H diffusion along the coincidence interface of Ru(0001) with N-terminated wurtzite AlN(000-1), 4:3 coincidence cell, rotation angle 30°, AlN strained by 0.5% and 0.5%
functional: RPBE
remark: the same calculation in r2SCAN missed its lab check; an idealized interface
E$_{seg}$ relative to the most stable bulk Ru site (negative = bound): -0.02 eV

Ce_Sn-doped Zn$_2$SnO$_4$ (P$_{4122}$) at 12.5% site fraction, 1.5×10²¹ Ce/cm³, periodically repeated neutral dopants, lattice constants fixed at the undoped r2SCAN values, no SOC
functional: HSE06 on r2SCAN geometries
remark: not checked against measurements
doping-induced valence band edge shift (aligned at the host cores): 0.004 eV
spectral weight P$_{Km}$(k) of the valence band edge state: 96 %
Ce contribution to the valence band maximum: 0.8 %
change in CBM energy due to doping, with the host atom cores as reference: 0.195 eV
Bloch spectral weight of the CB edge: 90 %
projection of the CBM state onto Ce: 1.1 %

bixbyite In2O3 in Ia-3, N on O's site next to interstitial H, net spin 1 μB at charge +3 and 0 μB at charge +2, in a metastable form at charge +3
functional: HISS + one-dimensional multiphonon theory with HSE06 coupling
remark: it has rearranged away from the named sites; one charge is never the lowest (negative U); the pair isn't bound at some charges; one vibration describes it poorly; other routes probably dominate; depends on where the coupling is taken; such values missed their lab check badly, and real capture can be far faster
electron capture cross section by direct multiphonon emission at 300 K for the defect in charge state +3: 3e-17 cm²

ordered In$_{0.25}$Al$_{0.75}$As in P$\bar{4}$3m, cubic, Re$_{Al}$, chemically ordered alloy
functional: r2SCAN
remark: the spin is unsure
unpaired-spin count for q = +2: 2
unpaired-spin count for q = +1: 1
unpaired-spin count for q = 0: 0.0
unpaired-spin count for q = -1: 1
Re site-projected magnetic moment inside the PAW augmentation sphere, defect charge +2: 1.46 μ_B
Re site-projected magnetic moment inside the PAW augmentation sphere, defect charge +1: 0.73 μ_B

3C-silicon carbide, P$_{Si}$-O$_{C}$ associate, 3C polytype, charge +1, C3v symmetry, atom: the defect's O, with 3 Si as neighbours
functional: HSE06 at r2SCAN's lattice
ω$_E$ (stiffest axis, all other atoms clamped): 522 cm^-1

adsorbate-free Ta(110), reacted CO2 (split into CO (on Ta) and O (on Ta)), adsorption density 0.81 nm⁻²
functional: r2SCAN on r2SCAN+rVV10 geometries
remark: other products may be lower
work function with the adsorbate present: 4.78 eV

Ni$_3$Si (trinickel silicide) in Pm$\bar{3}$m, cubic, Pd$_{Si}$
functional: PBEsol on r2SCAN geometries
remark: not checked against measurements
defect formation energy of dissolved Pd, chemical potentials fixed by bulk Pd and bulk Si: 3.21 eV

Pca2₁ HfO$_2$ with Al on 12.5% and W on 6.25% of the cation sites, zero external stress, single Hf$_{26}$Al$_4$W$_2$O$_{64}$ SQS cell, concerted ferroelectric switching via tetragonal geometry
functional: r2SCAN+rVV10
remark: the tetragonal structure is distorted
cell volume per cation at the saddle point: 33.08 Å3
calculated E$_g$ (at the transition state): 2.96 eV

NbN in P-6m2, Sc on Nb's site
functional: r2SCAN
remark: not checked against measurements
defect formation energy of dissolved Sc, chemical potentials fixed by bulk Sc and bulk Nb: -0.08 eV

the reaction MoOCl4* → MoOCl3* + Cl* on Si-terminated Mo3Si(110) precovered with 17.7 Mo per nm², 1.35 nm² cell
functional: harmonic transition-state theory on r2SCAN+rVV10//rev-vdW-DF2
remark: the same calculation in rev-vdW-DF2 missed its lab check on clean surfaces' barriers; an adsorbed state may be short-lived; it may split as it lands; may be too fast, as any rise to the separated fragments isn't counted
log10 of the forward rate constant in s⁻¹ at 200 °C: 9.2
log10 of the forward rate constant in s⁻¹ at 300 °C: 9.8
log10 of the forward rate constant in s⁻¹ at 400 °C: 10.3

reaction SiH3CH3* → CH3* + SiH3* on Si-terminated CoSi2(111) precovered with 1.3 iPr-amd per nm², 1.49 nm² cell, iPr-amd: N,N'-diisopropylacetamidinate
functional: r2SCAN+rVV10//rev-vdW-DF2
remark: not checked against measurements
surface reaction energy ΔE, each adsorbate in its own cell: -0.79 eV

α-cristobalite SiO$_2$(101) surface with 4.9 single silanol groups per nm², O atom (in ClHOSb; bonded to H and Sb; accepting an H bond from O, donating an H bond to O) of the adsorbed product of the step O-SbCl2* + H2O → O-SbCl(OH)* + HCl (earlier: SbCl3 binds at O-H and loses Cl as HCl), adsorption density 0.61 nm⁻²
functional: r2SCAN on r2SCAN+rVV10 geometries
remark: the product may have lower forms
ground-state Bader charge of O: -1.26 e

an O vacancy near the interface of amorphous SiO2 on amorphous InGaZnO4 (model 2), 0.4 Å into the amorphous SiO2 from interface 1
functional: r2SCAN
remark: one site in one model; includes a wider rearrangement of the stack; the same calculation in HSE06 missed its lab check
defect level (+2/0) above E$_V$ of a-InGaZnO$_4$: 0.72 eV

gaseous ZrMe, name: methylzirconium
functional: binary-encounter-Bethe (BEB) theory on G0W0 levels//ωB97X-D3(BJ)
remark: not checked against measurements; a ground state's spin is unsure
σ$_{ion}$ (total, electron impact, 8 eV): 1.33 Å²
σ$_{ion}$ (total, electron impact, 10 eV): 2.76 Å²
σ$_{ion}$ (total, electron impact, 12 eV): 4.12 Å²
σ$_{ion}$ (total, electron impact, 15 eV): 5.78 Å²
σ$_{ion}$ (total, electron impact, 20 eV): 7.94 Å²
σ$_{ion}$ (total, electron impact, 30 eV): 10.1 Å²

TaSi$_2$ (tantalum disilicide) in P6$_2$22, hexagonal, freestanding 0.87 nm (0001) film, thickness of 4 atomic planes
functional: PBEsol on rescaled r2SCAN geometries
remark: this method missed its lab check on elements' work functions
work function: 4.25 eV

the reaction SiF(CH3)3* → Si(CH3)3* + F* on Pt(111)
functional: optB88-vdW//rev-vdW-DF2
remark: not checked against measurements
surface reaction energy ΔE, each adsorbate in its own cell: 1.07 eV